r2SCAN+rVV10 run on H-terminated Si(100)-(2×1) (one H per dimer atom), gain peak (mostly the C-H stretch of CH2 bonded to C and N) in the infrared difference spectrum (after less before, reacting groups only, field normal to the surface, 20 cm-1 line width) of the step Si-H* + Hf(NEtMe)4 → Si-NEtMe* + HfH(NEtMe)3, 1.2 nm² cell (remark: not checked against measurements; this method's intensities are noisy on Si and Ge, and weak ones by twofold or more; the product may have lower forms) finished: IR intensity gain per cell, expressed as a single line of equal peak height = 7.5 km/mol
r2SCAN+rVV10 run on (101) facet of SiO2 (α-cristobalite) terminated by NH2 at an areal density of 4.9 nm⁻², gain peak (mostly the umbrella of CH3 bonded to Si) in the infrared difference spectrum (after less before, reacting groups only, field normal to the surface, 20 cm-1 line width) of the step N-H* + SiMe3(NMe2) → N-SiMe3* + HNMe2, 1.6 nm² cell (remark: not checked against measurements; one of several forms of this termination; the product may have lower forms) finished: IR intensity gain per cell, expressed as a single line of equal peak height = 23 km/mol